Q: What does rev-vdW-DF2 give for the reaction Ni(dmap)2* → Ni(dmap)* + dmap* on Ni/Si-terminated NiSi(111) precovered with 10.4 O per nm² (1.54 nm² cell, dmap: 1-dimethylamino-2-propoxide) (remark: this method puts whole depositions too far uphill; the surface itself rearranges; the layer rearranges into a lower form than its reference; an adsorbed state may be short-lived; the layer has a lower arrangement that the search missed; may include a further rebuilding of the surface)?
A: The ΔrE for separately adsorbed species is -3.47 eV.

Q: What does r²SCAN give for an O atom (neighbours Zn at 1.99 Å (which has 5 O), In at 2.15 Å (6 O), In at 2.16 Å (5 O); 3.19 Å from the defect) at an O vacancy with one H 3.6 Å away (charge 0; as H on metal; the missing O was bonded to 1 In, 1 Ga and 2 Zn; the metals nearest to the vacant site are In at 2.0 Å, In at 2.0 Å, Zn at 2.1 Å, Ga at 2.6 Å and Zn at 3.3 Å) in amorphous phase of In-Ga-Zn-O with 1:1:2 cation stoichiometry (remark: a learned potential made the glass; it may ionize in a larger cell; this form is never the stable one in HSE06)?
A: The s-orbital spin population in the atom's PAW sphere is 0.005 electrons and the p component of the local spin magnetization in the PAW sphere is 0.035 electrons.

Q: What does transition-state theory with Eckart tunneling on PBE0-D3(BJ)//ωB97X-D3(BJ) (ωB97X-V for some structures) give for the gas-phase abstraction W(CH3)6 + O → W(CH2)(CH3)5 + OH (remark: not checked against measurements)?
A: The log10 of the bimolecular rate constant in cm³/(molecule·s) at 100 °C (high-pressure limit) is -9.8, the log10 of the bimolecular rate constant in cm³/(molecule·s) at 200 °C (high-pressure limit) is -10.1, the log10 of the bimolecular rate constant in cm³/(molecule·s) at 300 °C (high-pressure limit) is -10.3 and the log10 of the bimolecular rate constant in cm³/(molecule·s) at 400 °C (high-pressure limit) is -10.5.

Q: What does DD-PBE0 on HSE06 geometries give for the vacancy–Ga complex (VO–GaSn) in rutile O2Sn (charge +2, spin 1/2, about Cs symmetry, nucleus: Sn with 6 O at 2.04 to 2.10 Å, 4.85 Å from the atom with the most spin, mean of 2 alike) (remark: the isotropic part lacks core polarization)?
A: The Fermi contact term of the ¹¹⁹Sn hyperfine interaction is 12.2 MHz and the anisotropic ¹¹⁹Sn hyperfine coupling constant b (A∥ = a + 2b) is -0.68 MHz.

Task: estimate the r²SCAN result for an O atom (bonded to 1 Ga and 2 Zn at 1.81 to 2.03 Å) in gallium zinc oxide (amorphous, 1 Ga per 1 Zn) (defect-free, quenched sample 3) (remark: such values missed their lab check; a learned potential made the glass).
Answer: ¹⁷O quadrupole coupling constant (C_Q) 4.45 MHz and η (EFG) 0.87

Task: estimate the PBEsol (partly with r2SCAN force constants) + T-matrix and Boltzmann transport result for Ta on the Al site (TaAl) in B3 AlSb (neutral, 2 unpaired electrons, 1e20 defects/cm³) (remark: the same calculation in r2SCAN missed its lab check; leaves out scattering by the defect's spin or reorientation).
Answer: κph at room temperature for a 20 nm phonon-boundary scattering length 3.63 W m-1 K-1, κph at room temperature for a 100 nm phonon-boundary scattering length 6.79 W m-1 K-1 and κph at room temperature for a 1000 nm phonon-boundary scattering length 11.3 W m-1 K-1

Task: estimate the r²SCAN result for an In atom (neighbours O at 2.05, 2.15 and 2.30 Å; nearest metal Ga at 3.18 Å; 3.12 Å from the defect) with the most spin in its sphere at an O vacancy holding one H (charge 0; as H on metal; the missing O was bonded to 3 In and 1 Ga; nearest metals Ga at 2.1 Å, In at 2.5 Å, In at 2.7 Å, In at 3.2 Å and In at 3.2 Å) in indium gallium oxide (amorphous, 1 In per 1 Ga) (remark: not checked against measurements; a learned potential made the glass; this method's Ga and In couplings were 30 to 70% too small in two measured radicals; the isotropic part lacks core polarization; this form is never the stable one in HSE06).
Answer: ¹¹⁵In Fermi contact hyperfine coupling 6990 MHz, ¹¹⁵In A-tensor principal value (smallest by absolute value) 6888 MHz, intermediate-magnitude principal value of the ¹¹⁵In hyperfine tensor 6889 MHz and largest-magnitude principal value of the ¹¹⁵In hyperfine tensor 7192 MHz

Q: What does rev-vdW-DF2 give for substitutional Ti at a top-layer Co site of the Co/Si-terminated CoSi2(110) surface (remark: this method missed its lab check on pure metals; reference state: metastable, as the impurity lies lower away from the site)?
A: The energy change on moving the impurity to this site from an equivalent site 3.8 Å below the surface is -1.62 eV.

Q: What does r2SCAN+rVV10 give for a single Hf adatom on the Zn(0001) surface (remark: this method missed its lab check on metal adatoms)?
A: The adsorption energy referenced to the isolated gas-phase atom (negative if bound) is -3.700 eV.

Q: What does ωB97M-V//r2SCAN+rVV10 give for H2 bound to hydroxylated bixbyite-phase Y2O3(111), areal density of bridging OH 3.1/nm² (coverage 0.52 per nm², intact) (remark: not checked against measurements)?
A: The adsorption energy, negative when adsorption is favourable is -0.14 eV.

Task: estimate the r²SCAN result for an excess hydrogen atom in a-Ru72B28 (in one cell, at the most stable site, with nearby atoms Ru 1.88, Ru 1.91, Ru 1.91, Ru 1.97, Ru 2.29 Å away) (remark: a learned potential made the glass).
Answer: AIM charge of H -0.19 e, approx. partial volume V_H 2.0 Å3 and displacement of the most displaced host atom (Ru) 0.18 angstrom

Task: estimate the rev-vdW-DF2 result for the reaction Hf(cyclo[CCHCHCHCH])CpCl* → Hf(cyclo[CCHCHCHCH])(Cp)* + Cl* on Hf/N-terminated HfN(100) (remark: this method puts whole depositions too far uphill).
Answer: ΔrE for separately adsorbed species 0.40 eV

Task: estimate the rev-vdW-DF2 result for Rh(EtCp)(chd) adsorbed on Rh(111) precovered with 7.6 O per nm² (1.57 nm² cell, chd: 1,3-cyclohexadiene) (remark: this method missed its lab check on clean surfaces; the layer rearranges into a lower form than its reference; includes a transfer of charge that depends on the cell, and is probably overstated; the layer has a lower arrangement that the search missed; the search may have missed a lower arrangement of the layer).
Answer: surface binding energy of the adsorbate, Eb (negative if bound) -1.24 eV

Task: estimate the rev-vdW-DF2 result for an ordered monolayer of the alcohol C10H5F17O (R-OH → RO* + H*, R = 1H,1H,2H,2H-perfluorodecyl, H* on a surface anion) on bare (010) facet of the β polymorph of Ga2O3 (2.91 molecules per nm², 2 per cell).
Answer: number of gauche torsions along the tails, Ng 0 per cell, average number of molecule–surface bonds 1.5 per molecule and bond length ⟨r(O_mol–Ga_surf)⟩ 1.94 angstrom

Q: What does HSE06-D3(BJ)//r2SCAN+rVV10 give for the reaction O-H* + (O)2Ta(NtBu)(NEt2)* → (O)3Ta(NtBu)* + HNEt2 (later ligand exchange; following O-H* + Ta(NtBu)(NEt2)3 → O-Ta(NtBu)(NEt2)2* + HNEt2 and then O-H* + O-Ta(NtBu)(NEt2)2* → (O)2Ta(NtBu)(NEt2)* + HNEt2; the grafted Ta is bonded to two O and one OH of the surface) on hydroxylated α-Al2O3(0001) surface bearing 15.3 bridging OH per nm² (1.37 nm² cell)?
A: The energy of the slab's lowest unoccupied state relative to the vacuum level after reaction and removal of any gas-phase product is -1.09 eV.

Q: What does HISS give for substitutional N on an O site near the amorphous Al2O3/amorphous InGaZn4O7 interface (0.8 Å into the amorphous Al2O3 from interface 1, at a site bonded to 2 Al + 1 Zn) (remark: one site in one model; shallow levels aren't counted)?
A: The lowest-formation-energy charge state with the Fermi level at the valence band edge of amorphous InGaZn4O7 is 1 e and the q at EF = E_CBM of amorphous InGaZn4O7 is -1 e.